First-principles data

crystal, symmetry, case, method, result, measured
AgAuZn2, Fm-3m, -, r2SCAN meta-GGA, density 11.64 g/cm³; energy above competing phases -4 meV/atom; cohesive energy 2.45 eV/atom; states at Fermi level 0.23 per eV per atom, -
K2(NO2)(NO3), P-1, -, r2SCAN meta-GGA, density 2.01 g/cm³; energy above competing phases 21 meV/atom; cohesive energy 3.82 eV/atom, -
wurtzite-derived WZn3N4, -, -, r2SCAN meta-GGA, density 7.41 g/cm³; energy above competing phases -187 meV/atom; cohesive energy 4.35 eV/atom, -
VTiB4, "P6/mmm, #191", -, r2SCAN meta-GGA, density 4.84 g/cm³; energy above competing phases 4 meV/atom; cohesive energy 6.63 eV/atom; states at Fermi level 0.31 per eV per atom, -
Ni5Se4O12Br2, "P-1, #2", -, r²SCAN+U, density 4.72 g/cm³; energy above competing phases 0 meV/atom, -
FeGeSi30, "P1, #1", -, r2SCAN meta-GGA, density 2.51 g/cm³; energy above competing phases 107 meV/atom; cohesive energy 4.56 eV/atom, -
Ag24CdSn7, Imm2, -, r2SCAN meta-GGA, density 9.80 g/cm³; energy above competing phases 16 meV/atom; cohesive energy 2.89 eV/atom; states at Fermi level 0.27 per eV per atom, -
Nb5Sr2O9, "P4/mmm, #123", -, r²SCAN+rVV10, density 6.32 g/cm³; energy above competing phases 13 meV/atom; cohesive energy 6.81 eV/atom; states at Fermi level 0.14 per eV per atom, -
La5Pb2Sb, Pbam, -, r²SCAN+rVV10, density 7.35 g/cm³; energy above competing phases 43 meV/atom; cohesive energy 4.63 eV/atom; states at Fermi level 0.63 per eV per atom, -
Fe2Si3, "P-3m1, #164", -, GGA-PBEsol, density 5.59 g/cm³; energy above competing phases 77 meV/atom; states at Fermi level 0.65 per eV per atom, -
Ta8N11F, "Pm, #6", nonmagnetic calculation, r2SCAN meta-GGA, density 13.35 g/cm³; cohesive energy 7.22 eV/atom; states at Fermi level 0.111 per eV per atom, -
CdRe2O8, P-3m1, -, rev-vdW-DF2, density 5.28 g/cm³; energy above competing phases -113 meV/atom, CdRe2O8 (phase not stated): density 5.99 g/cm³
CuAsO4, "C2/c, #15", -, r2SCAN meta-GGA, density 4.15 g/cm³; energy above competing phases 58 meV/atom; cohesive energy 3.98 eV/atom, -
MoTaO5, "C2/c, #15", -, r2SCAN meta-GGA, density 7.01 g/cm³; energy above competing phases 96 meV/atom; cohesive energy 6.48 eV/atom, -
In4GeBi4, "I4/m, #87", -, r²SCAN+rVV10, density 9.07 g/cm³; energy above competing phases 180 meV/atom; cohesive energy 2.61 eV/atom; states at Fermi level 0.53 per eV per atom, -
Cu16H, "Im-3m, #229", nonmagnetic calculation, r2SCAN meta-GGA, density 9.13 g/cm³; cohesive energy 3.77 eV/atom; states at Fermi level 0.266 per eV per atom, -
PaInO4, "I41/amd, #141", -, r²SCAN+rVV10, density 9.21 g/cm³; energy above competing phases 42 meV/atom; cohesive energy 6.51 eV/atom, -
SnTiSb, "Fddd, #70", -, r2SCAN meta-GGA, density 7.31 g/cm³; energy above competing phases 49 meV/atom; cohesive energy 3.83 eV/atom; states at Fermi level 0.52 per eV per atom, -
Mg12Ca, "I4/mmm, #139", -, r2SCAN meta-GGA, density 1.74 g/cm³; energy above competing phases 14 meV/atom; cohesive energy 1.76 eV/atom; states at Fermi level 0.33 per eV per atom, -
V5CdK4O15Cl, "P4, #75", -, r2SCAN meta-GGA, density 3.01 g/cm³; energy above competing phases -4 meV/atom; cohesive energy 5.19 eV/atom, -
Hf23CuN12, "Pmm2, #25", -, r2SCAN meta-GGA, density 13.12 g/cm³; energy above competing phases 120 meV/atom; cohesive energy 7.02 eV/atom; states at Fermi level 0.38 per eV per atom, -
Sn4CuS8, "F-43m, #216", -, r²SCAN+rVV10, density 4.64 g/cm³; energy above competing phases 16 meV/atom; cohesive energy 3.77 eV/atom; states at Fermi level 0.22 per eV per atom, -
Hf6PtC4, Cmcm, -, r2SCAN meta-GGA, density 13.61 g/cm³; energy above competing phases -1 meV/atom; cohesive energy 7.81 eV/atom; states at Fermi level 0.25 per eV per atom, -
Nb3AlB8, P6/mmm, -, r2SCAN meta-GGA, density 5.97 g/cm³; energy above competing phases 43 meV/atom; cohesive energy 6.61 eV/atom; states at Fermi level 0.27 per eV per atom, -
Ga2S3 (gallium(III) sulfide), "P-3m1, #164", -, r²SCAN+rVV10, density 4.09 g/cm³; energy above competing phases 148 meV/atom; cohesive energy 3.73 eV/atom, Ga2S3 (Cc): cohesive energy 3.92 eV per atom (heats of formation); Ga2S3 (hexagonal): density 3.7 g/cm³
SrGaSn, P63/mmc, -, r²SCAN+rVV10, density 5.45 g/cm³; energy above competing phases -20 meV/atom; cohesive energy 3.45 eV/atom; states at Fermi level 0.16 per eV per atom, -
ε1-copper germanide, -, -, r2SCAN meta-GGA, density 8.80 g/cm³; energy above competing phases 17 meV/atom; states at Fermi level 0.26 per eV per atom, -
CuBaSi, "P63/mmc, #194", -, r2SCAN meta-GGA, density 5.04 g/cm³; energy above competing phases 69 meV/atom; cohesive energy 3.84 eV/atom; states at Fermi level 0.66 per eV per atom, -
Ga3Pt2, "P-3m1, #164", -, r2SCAN meta-GGA, density 12.15 g/cm³; energy above competing phases 21 meV/atom; cohesive energy 4.60 eV/atom; states at Fermi level 0.25 per eV per atom, -
GaZrY, "I4/mmm, #139", -, r2SCAN meta-GGA, density 5.82 g/cm³; energy above competing phases 17 meV/atom; cohesive energy 4.74 eV/atom; states at Fermi level 0.81 per eV per atom, -
Ti5Si3B, P63/mcm, -, r2SCAN meta-GGA, density 4.42 g/cm³; cohesive energy 5.67 eV/atom; states at Fermi level 0.704 per eV per atom, -
spinel cadmium aluminate, -, -, r2SCAN meta-GGA, density 5.22 g/cm³; energy above competing phases 28 meV/atom; cohesive energy 5.49 eV/atom, -